crystal, symmetry, theory, remark, result
orthorhombic CsRbSnClI5, No. 44, AM05, doubtful, reciprocal of the direction-averaged inverse hole effective mass 0.930 m_e
ZnInAlS4, R3m, PBE, -, reciprocal of the direction-averaged inverse hole effective mass 0.991 m_e; shear modulus (VRH average) 27.29 GPa; Young's modulus (Voigt–Reuss–Hill average) 73.00 GPa; C11 109.5 GPa; C12 63.47 GPa
monoclinic ordered Mg0.25Cd0.25Zn0.5Se0.25S0.75, No. 8, PBEsol, -, reciprocal of the direction-averaged inverse hole effective mass 0.387 m_e; mixing energy relative to MgCdZn2Se4 and MgCdZn2S4 in the Cm structure 7.303 meV/atom
orthorhombic Ti2N2O, No. 36, PBEsol, doubtful, reciprocal of the direction-averaged inverse hole effective mass 1.781 m_e
monoclinic BiSb3Se2Te4, No. 8, r²SCAN+D3(BJ), doubtful: the gap is so narrow that the bands may be inverted, reciprocal of the direction-averaged inverse hole effective mass 0.111 m_e
β-GaS, P63/mmc, PBE+D3, -, reciprocal of the direction-averaged inverse hole effective mass 0.413 m_e
LiY3S3Te2, P-62m, PBEsol, -, reciprocal of the direction-averaged inverse hole effective mass 0.598 m_e; C11 48.49 GPa; C12 40.84 GPa; C13 18.68 GPa; C33 46.41 GPa; C44 -2.36 GPa
trigonal HfTi2Si3C6, No. 157, PBE, -, reciprocal of the direction-averaged inverse hole effective mass 1.070 m_e; shear modulus (VRH average) 75.91 GPa; Young's modulus (Voigt–Reuss–Hill average) 198.6 GPa; highest Gamma-point phonon wavenumber of the calculated cell 773.4 1/cm; mixing energy relative to HfSiC2 and TiSiC2 in the P3m1 structure -7.235 meV/atom; isotropic Poisson ratio (VRH) 0.308
tetragonal ordered HfSn0.5Si0.25Ge0.25O4, No. 115, PBE, doubtful, reciprocal of the direction-averaged inverse hole effective mass 1.514 m_e
MgCd2ZnO4, Amm2, r²SCAN+rVV10, -, reciprocal of the direction-averaged inverse hole effective mass 0.525 m_e; shear modulus (VRH average) 20.47 GPa; Young's modulus (Voigt–Reuss–Hill average) 57.95 GPa; isotropic Poisson ratio (VRH) 0.415; polycrystalline longitudinal sound velocity 5.089 km s⁻¹; transverse sound velocity vt of the polycrystalline aggregate 1.937 km s⁻¹
Cd2HgZn5S8, Pm, PBE+D3(BJ), -, reciprocal of the direction-averaged inverse hole effective mass 0.429 m_e; mixing energy relative to Hg3Zn5S8 and Cd3Zn5S8 in the Pm structure 0.322 meV/atom
Cs3SnPb2Br9, P-3m1, PBE, -, reciprocal of the direction-averaged inverse hole effective mass 0.143 m_e; highest Gamma-point phonon wavenumber of the calculated cell 156.8 1/cm